First-principles data

- TiCu3 (Pmmn), (012) surface: DFT (r2SCAN) specific surface energy 2.07 J/m²
- Mg2ZnS3 (Cc), (33-1) surface: r²SCAN+rVV10 specific surface energy 0.74 J/m²
- ScBi₃S₆ (201) (#11): r²SCAN+rVV10 specific surface energy 0.48 J/m²
- NaMg(SO4)F·2H2O (P21/m), (102) surface: DFT (r2SCAN) specific surface energy 0.36 J/m²
- W5N6 (P63/mcm), (11-24) surface: DFT (r2SCAN) specific surface energy 2.06 J/m²
- GaZr₃N (001) (#63): DFT (r2SCAN) specific surface energy 2.07 J/m²
- GaPt₂Mg₂ (103) (#71): DFT (r2SCAN) specific surface energy 1.21 J/m²
- CdZnSn2As4 (I-4), (103) surface: r²SCAN+rVV10 specific surface energy 0.80 J/m²
- In₃S (10-14) (#166): r²SCAN+rVV10 specific surface energy 0.43 J/m²
- Re₄Hf₉As (10-11) (#194): DFT (r2SCAN) specific surface energy 2.33 J/m²
- BaCeN2 (P63/mmc), (0001) surface: DFT (r2SCAN) specific surface energy 0.81 J/m²
- Mn₃Ge₂ (01-12) (#166): DFT (r2SCAN) specific surface energy 1.17 J/m²
- AlCdAsSe (01-18) (#160): r²SCAN+rVV10 specific surface energy 0.71 J/m²
- Ag₂GeTe₂Se (100) (#36): r²SCAN+rVV10 specific surface energy 0.24 J/m²
- V₄SnO₁₂ (110) (#5): r²SCAN+rVV10 (remark: may be polar) specific surface energy 0.64 J/m²
- PtMg₆ (101) (#63): DFT (r2SCAN) specific surface energy 0.93 J/m²
- Zn₂RuSc (311) (#225): DFT (r2SCAN) (remark: perhaps lowered by a distortion) specific surface energy 1.33 J/m²
- warwickite MgScO₄B (110): DFT (r2SCAN) specific surface energy 1.04 J/m²
- Hf2Co (I4/mcm), (310) surface: DFT (r2SCAN) specific surface energy 2.14 J/m²
- microcline (AlKSi₃O₈), (110)-oriented surface: DFT (r2SCAN) specific surface energy 1.11 J/m²
- Al₆Cu₃Co (10-12) (#156), without spin polarization: DFT (r2SCAN) specific surface energy 1.52 J/m²
- scandium metaphosphate (110) (#9): DFT (r2SCAN) (remark: may be polar) specific surface energy 1.49 J/m²
- SnZr₂N (10-10) (#194): DFT (r2SCAN) specific surface energy 1.27 J/m²
- K2ZnGeTe4 (I-42m), (211) surface: DFT (r2SCAN) (remark: may be polar) specific surface energy 0.28 J/m²
- ordered Ga₀.₅Al₀.₅Cl₂ (001) (#14): DFT (r2SCAN) specific surface energy 0.05 J/m²
- elpasolite CrNaK₂F₆ (110): r²SCAN+U specific surface energy 0.54 J/m²
- Ni3RuSi2 (Pmc21), (010) surface, no spin: DFT (r2SCAN) specific surface energy 2.15 J/m²
- ordered Cd₀.₂₅Zn₀.₇₅S (001) (#121): DFT (r2SCAN) specific surface energy 0.71 J/m²
- calcium thiogallate (001) (#70): DFT (r2SCAN) specific surface energy 0.48 J/m²
- InAgSiTe₄ (211) (#82): r²SCAN+rVV10 (remark: may be polar) specific surface energy 0.44 J/m²
- GaTi₃C₂ (10-11) (#194): DFT (r2SCAN) specific surface energy 2.30 J/m²
- Sc₅O₂ (22-1) (#15): DFT (r2SCAN) specific surface energy 1.20 J/m²